First-principles data

formula, space group, system, functional, mean in-plane tensile surface stress [N/m]
Ta2HfP, Cmcm, "(130) surface, top layer P, then Hf", r²SCAN, 3.1
Rh2ZnGe, Fm-3m, "(111) surface, ending in half a plane of Zn over Rh", r²SCAN, 2.3
D019 InTi3, -, "(10-11) surface, top layer 2 Ti, then TiIn", r²SCAN, 0.4
λ-Fe2Mo, -, "(0001) surface, top layer half a layer of Fe, then Mo", r²SCAN, 0.1
MgYb2Si2, P4/mbm, "(201) surface, top layer Si, then Yb", r²SCAN, 0.4
Pt3Hf2, I4/mmm, "(110) surface, top layer Pt3Hf2, then Pt3Hf2", r²SCAN, 2.3
LiBH4·H2O, P2_1/c, "(001) surface, top layer O, then H", r²SCAN+rVV10, -0.1
CaC2-type YC2, -, "(110) surface, top layer YC2, then YC2", r²SCAN, 1.4
In2Pd4La, I4/mmm, "(001) surface, top layer half a layer of In, then LaPd4", r²SCAN, 0.1
Co2ErB2, I4/mmm, "(103) surface, top layer Co, then B", r²SCAN, 1.7
Bi2BaO4, C2/m, "(001) surface, top layer O, then BaBi", r²SCAN+rVV10, 0.1
ZrCu2Te2S, C2/m, "(100) surface, top layer Cu, then TeS", r²SCAN, -0.4
Ti4Pb2O9F2, C2/m, "(010) surface, top layer Ti4Pb2O9F2, then Ti4Pb2O9F2", r²SCAN, 0.9
V3GeC, Cmcm, "(130) surface, top layer Ge, then 3 V", r²SCAN, 2.8
Sb2S3, C2/m, "(001) surface, top layer S, then S and Sb", r²SCAN+rVV10, 0.0
Pr2Pd2In, P4/mbm, "(201) surface, ending in Pd over Pr", r²SCAN, 0.9
Ni4Sr3Li3N4, Immm, "(101) surface, top layer half a layer of Sr, then Li", r²SCAN, 0.9
YRuB2, Pnma, "(100) surface, ending in Ru over 2 B", r²SCAN, 0.1
CuB2F8, C2/m, "(010) surface, top layer 2 F, then CuB2F4", r²SCAN+rVV10, 0.1
BiY3O3, C2/m, "(100) surface, top layer O, then YBi", r²SCAN, 1.2
Zn2LaSrSi2, P-3m1, "(10-10) surface, top layer ZnSi, then SrLa", r²SCAN, 1.2
CoTaGe, Pnma, "(001) surface, top layer Co, then Ge", r²SCAN, 3.4
NbSiP, P4/nmm, "(101) surface, top layer P, then Si", r²SCAN, 1.6
AgPd4Ca, F-43m, "(100) surface, top layer half a layer of Ag, then 2 Pd", r²SCAN, 0.8